First-principles data

When the (001) surface of K$_{2}$OsBr$_{6}$ (potassium hexabromoosmate(IV)) [C2/m, No. 12] (film thickness 11.9 Å) is calculated with PBEsol, the near-Fermi-level density of states (DOS, window half-width ≈ 0.2 eV) is 0.558 states/eV per atom, the near-E$_{F}$ spin polarization is -98.92 % and the max. atomic spin moment m$_{s}$ is 1.264 μ_B.
We ran vdW-DF2 on the (11-20) surface of Ti2PBi [P63/mmc] (5.4 Å film) and found that its near-Fermi-level density of states (DOS, window half-width ≈ 0.2 eV) is 0.494 states/eV per atom.
When the (001) surface of PtCuZn3 [C2/c] (4.3 Å film) is calculated with AM05 (remark: doubtful), the near-Fermi-level density of states (DOS, window half-width ≈ 0.2 eV) is 0.353 states/eV per atom.
When BaPd$_{2}$P$_{4}$ (100) [I4/mmm, No. 139] (film thickness 10.2 Å) is calculated with HSE06, the near-Fermi-level density of states (DOS, window half-width ≈ 0.2 eV) is 0.120 states/eV per atom.
We ran r2SCAN on Hf$_{2}$ZrNi [P4/mmm, No. 123] and found that its near-Fermi-level density of states (DOS, window half-width ≈ 0.2 eV) is 0.868 states/eV per atom and its mean magnitude of the group velocity on the Fermi surface is 3.120 10⁵ m/s.
We ran HSE06 on Fe$_{2}$Ir [Cmcm, No. 63] (remark: not the ground state) and found that its near-Fermi-level density of states (DOS, window half-width ≈ 0.2 eV) is 0.440 states/eV per atom, its near-E$_{F}$ spin polarization is -42.74 % and its max. atomic spin moment m$_{s}$ is 3.225 μ_B.
When a (100) film of CaMn2NP (about 7 Å thick (on the ordered crystal's own axes), with Zn for the outermost Mn) is calculated with HSE06, the near-Fermi-level density of states (DOS, window half-width ≈ 0.2 eV) is 0.262 states/eV per atom, the near-E$_{F}$ spin polarization is 12.10 % and the max. atomic spin moment m$_{s}$ is 2.664 μ_B.
When ScSbSe (110) [P4/nmm, No. 129] (film thickness 8.0 Å) is calculated with PBEsol, the near-Fermi-level density of states (DOS, window half-width ≈ 0.2 eV) is 0.633 states/eV per atom.
We ran r2SCAN on La$_{2}$Sb (100) [I4/mmm, No. 139] (film thickness 6.9 Å) and found that its near-Fermi-level density of states (DOS, window half-width ≈ 0.2 eV) is 1.447 states/eV per atom.
We ran MS0 on BaZnAlSi$_{2}$ (100) [I$\bar{4}$m2, No. 119] (film thickness 4.4 Å) and found that its near-Fermi-level density of states (DOS, window half-width ≈ 0.2 eV) is 0.778 states/eV per atom.
When WCuAl [P3$_{1}$12, No. 151] is calculated with LDA, the near-Fermi-level density of states (DOS, window half-width ≈ 0.2 eV) is 0.629 states/eV per atom.
We ran r2SCAN on CoPtSi$_{2}$ (001) [P2$_{1}$, No. 4] (film thickness 4.7 Å) and found that its near-Fermi-level density of states (DOS, window half-width ≈ 0.2 eV) is 0.458 states/eV per atom.